DFT results

compound	symmetry	system	measured	method	result
Pt7PdGe2Si6	No. 6	-	-	r²SCAN+SOC	N(E) within ~0.4 eV of EF 0.254 states/eV per atom
Y6InTe5	C2/m	-	-	DFT-r2SCAN	N(E) within ~0.4 eV of EF 0.412 states/eV per atom
UPd2Si2	No. 69	-	UPd2Si2 (ThCr2Si2 type, I4/mmm): ordered moment = 1.9 μB (for U, 8 K, elastic neutron scattering)	DFT-HSE06	N(E) within ~0.4 eV of EF 0.429 states/eV per atom; largest single-site spin moment (m_max) 1.973 μB
Hf3TaN4	No. 25	neutral carbon in an interstitial position, 32 atoms/cell	-	AM05	N(E) within ~0.4 eV of EF 0.281 states/eV per atom
Ca2NiSn2	C2/m	As substituting for Sn (9-fold site), 1 in 12	-	vdW-DF-cx	N(E) within ~0.4 eV of EF 0.513 states/eV per atom
SrZn3Ga2	No. 191	neutral strontium vacancy defect, 36 atoms/cell	-	r²SCAN+SOC	N(E) within ~0.4 eV of EF 0.310 states/eV per atom
YMnNi4	No. 216	lanthanum on the yttrium site, sublattice concentration 1/4	-	DFT-PBEsol	N(E) within ~0.4 eV of EF 0.836 states/eV per atom; spin polarisation of the electronic states near the Fermi level -33.36 %; total magnetic moment per cell 21.77 μB; largest single-site spin moment (m_max) 3.846 μB
TaNbCo4	No. 187	-	-	DFT-PBEsol	N(E) within ~0.4 eV of EF 1.447 states/eV per atom; spin polarisation of the electronic states near the Fermi level -3.60 %; largest single-site spin moment (m_max) 0.231 μB
Mg3ScZn8	No. 156	neutral zinc vacancy defect (site 3 of 4), 36 atoms/cell	-	DFT (LDA)	N(E) within ~0.4 eV of EF 0.373 states/eV per atom
ZrWN2	No. 187	bismuth on the zirconium site, sublattice concentration 1/8	-	vdW-DF2	N(E) within ~0.4 eV of EF 0.430 states/eV per atom
MnFe6Pt2Ni	P4mm	Cr substituting for Fe (next to 8 Fe and 4 Ni), 4.17% Cr	-	DFT-r2SCAN	N(E) within ~0.4 eV of EF 0.737 states/eV per atom; spin polarisation of the electronic states near the Fermi level -3.48 %; total magnetic moment per cell 79.55 μB; largest single-site spin moment (m_max) 3.173 μB
Sn3AsTe2	No. 2	-	-	DFT-HSE06	N(E) within ~0.4 eV of EF 0.373 states/eV per atom